First-principles data

tavorite-type lithium nickel fluorosulfate, at 300 kelvin | r2SCAN+U | median mean free path Λ of thermal energy carriers: 15 nm | κ-weighted median phonon speed: 3.0 km s⁻¹ | τ_median of heat-conducting phonons: 4.6 ps
lutetium ruthenium oxide Lu₃RuO₇ (Amm2), at 600 kelvin | r2SCAN | median mean free path Λ of thermal energy carriers: 13 nm | κ-weighted median phonon speed: 2.7 km s⁻¹ | τ_median of heat-conducting phonons: 4.5 ps
Ce₂N₂Se (P-3m1), at 600 kelvin | r2SCAN | median mean free path Λ of thermal energy carriers: 20 nm | κ-weighted median phonon speed: 2.5 km s⁻¹ | τ_median of heat-conducting phonons: 7.8 ps
MgBeS2 (I-42d), at 600 K | r2SCAN | median mean free path Λ of thermal energy carriers: 38 nm | κ-weighted median phonon speed: 3.8 km s⁻¹ | τ_median of heat-conducting phonons: 8.9 ps
francium vanadium chloride Fr₂VCl₆ (I4/mmm), at 300 kelvin | r2SCAN+U+rVV10 | median mean free path Λ of thermal energy carriers: 22 nm | κ-weighted median phonon speed: 1.4 km s⁻¹ | τ_median of heat-conducting phonons: 14 ps
iron gold fluoride FeAuF₆ (R-3), at 300 kelvin | r2SCAN+U | median mean free path Λ of thermal energy carriers: 27 nm | κ-weighted median phonon speed: 2.8 km s⁻¹ | τ_median of heat-conducting phonons: 9.5 ps
rhodium niobium oxide RhNbO₄ (I4₁md), at 600 kelvin | r2SCAN | median mean free path Λ of thermal energy carriers: 20 nm | κ-weighted median phonon speed: 3.6 km s⁻¹ | τ_median of heat-conducting phonons: 4.2 ps
AgGaGeSe₄ (I-4), at 300 kelvin | r2SCAN+rVV10 | median mean free path Λ of thermal energy carriers: 53 nm | κ-weighted median phonon speed: 1.6 km s⁻¹ | τ_median of heat-conducting phonons: 28 ps
ordered Mg₀.₅Hg₀.₅SiAs₂ (I-4), at 300 kelvin | r2SCAN | median mean free path Λ of thermal energy carriers: 67 nm | κ-weighted median phonon speed: 1.9 km s⁻¹ | τ_median of heat-conducting phonons: 31 ps
Ti₃GeO₈ (C222), at 300 kelvin | r2SCAN | median mean free path Λ of thermal energy carriers: 41 nm | κ-weighted median phonon speed: 3.8 km s⁻¹ | τ_median of heat-conducting phonons: 8.7 ps
double perovskite strontium yttrium tantalate, at 300 kelvin | r2SCAN | median mean free path Λ of thermal energy carriers: 26 nm | κ-weighted median phonon speed: 2.8 km s⁻¹ | τ_median of heat-conducting phonons: 7.8 ps
ZrTeSeS (P2₁/m), at 300 kelvin | r2SCAN+rVV10 | median mean free path Λ of thermal energy carriers: 41 nm | κ-weighted median phonon speed: 2.1 km s⁻¹ | τ_median of heat-conducting phonons: 17 ps
titanium platinum gallium antimonide Ti₂Pt₂GaSb (I-42d), at 300 kelvin | r2SCAN | median mean free path Λ of thermal energy carriers: 160 nm | κ-weighted median phonon speed: 2.4 km s⁻¹ | τ_median of heat-conducting phonons: 47 ps
nickel platinum silicide Ni₇PtSi₈ (P-1), at 600 kelvin | r2SCAN | median mean free path Λ of thermal energy carriers: 27 nm | κ-weighted median phonon speed: 3.6 km s⁻¹ | τ_median of heat-conducting phonons: 7.0 ps
magnesium zirconium nitride MgZrN₂ (R-3m), at 600 kelvin | r2SCAN | median mean free path Λ of thermal energy carriers: 12 nm | κ-weighted median phonon speed: 4.7 km s⁻¹ | τ_median of heat-conducting phonons: 2.3 ps
SrCaP2 (P-62m), at 300 K | r2SCAN+rVV10 | median mean free path Λ of thermal energy carriers: 40 nm | κ-weighted median phonon speed: 3.0 km s⁻¹ | τ_median of heat-conducting phonons: 12 ps
lanthanum indium sulfide LaInS₃ (P2₁/m), at 300 kelvin | r2SCAN+rVV10 | median mean free path Λ of thermal energy carriers: 26 nm | κ-weighted median phonon speed: 2.1 km s⁻¹ | τ_median of heat-conducting phonons: 13 ps
NaBa3SbO6 (R-3c), at 600 K | r2SCAN | median mean free path Λ of thermal energy carriers: 19 nm | κ-weighted median phonon speed: 2.5 km s⁻¹ | τ_median of heat-conducting phonons: 7.1 ps
dibarium trisilicate (Ba₂Si₃O₈) (P2₁/c), at 600 kelvin | r2SCAN | median mean free path Λ of thermal energy carriers: 2.2 nm | κ-weighted median phonon speed: 2.3 km s⁻¹ | τ_median of heat-conducting phonons: 1.4 ps
monoclinic SiAs (C2/m), at 600 K | r2SCAN+rVV10 | median mean free path Λ of thermal energy carriers: 65 nm | κ-weighted median phonon speed: 2.5 km s⁻¹ | τ_median of heat-conducting phonons: 22 ps
scandium tin molybdenum oxide ScSnMoO₆ (P4₂nm), at 600 kelvin | r2SCAN+U | median mean free path Λ of thermal energy carriers: 23 nm | κ-weighted median phonon speed: 3.8 km s⁻¹ | τ_median of heat-conducting phonons: 5.1 ps
Sr3Mn2FeO9 (P-3m1), at 600 K | r2SCAN+U | median mean free path Λ of thermal energy carriers: 6.7 nm | κ-weighted median phonon speed: 3.5 km s⁻¹ | τ_median of heat-conducting phonons: 2.2 ps
scandium sesquiselenide (Sc₂Se₃) (Fddd), at 600 kelvin | r2SCAN | median mean free path Λ of thermal energy carriers: 28 nm | κ-weighted median phonon speed: 2.5 km s⁻¹ | τ_median of heat-conducting phonons: 9.4 ps
ordered Hg₀.₅Zn₀.₅Te (Pmn2₁), at 300 kelvin | r2SCAN+rVV10 | median mean free path Λ of thermal energy carriers: 25 nm | κ-weighted median phonon speed: 1.5 km s⁻¹ | τ_median of heat-conducting phonons: 17 ps
Ca₃C₃Se (P-6m2), at 300 kelvin | r2SCAN | median mean free path Λ of thermal energy carriers: 4.3 nm | κ-weighted median phonon speed: 3.0 km s⁻¹ | τ_median of heat-conducting phonons: 1.8 ps
AgCuFe2O4 (P-6m2), at 600 K | r2SCAN+U | median mean free path Λ of thermal energy carriers: 23 nm | κ-weighted median phonon speed: 3.5 km s⁻¹ | τ_median of heat-conducting phonons: 5.8 ps
barium calcium palladium oxide Ba₃CaPdO₆ (R-3c), at 600 kelvin | r2SCAN | median mean free path Λ of thermal energy carriers: 18 nm | κ-weighted median phonon speed: 2.7 km s⁻¹ | τ_median of heat-conducting phonons: 5.5 ps
HfGeO4 (I41/amd), at 300 K | r2SCAN | median mean free path Λ of thermal energy carriers: 50 nm | κ-weighted median phonon speed: 3.2 km s⁻¹ | τ_median of heat-conducting phonons: 14 ps
CaCoSi2O6 (C2/c), at 300 K | r2SCAN+U | median mean free path Λ of thermal energy carriers: 23 nm | κ-weighted median phonon speed: 3.6 km s⁻¹ | τ_median of heat-conducting phonons: 5.8 ps
Ba₂Fe(BO₃)₂ (P-1), at 600 kelvin | r2SCAN+U | median mean free path Λ of thermal energy carriers: 3.7 nm | κ-weighted median phonon speed: 2.2 km s⁻¹ | τ_median of heat-conducting phonons: 1.7 ps
TiP₂S₈ (P-4n2), at 300 kelvin | r2SCAN+rVV10 | median mean free path Λ of thermal energy carriers: 31 nm | κ-weighted median phonon speed: 1.8 km s⁻¹ | τ_median of heat-conducting phonons: 14 ps
C40 titanium disilicide (P6₂22), at 600 kelvin | r2SCAN | median mean free path Λ of thermal energy carriers: 19 nm | κ-weighted median phonon speed: 4.3 km s⁻¹ | τ_median of heat-conducting phonons: 4.2 ps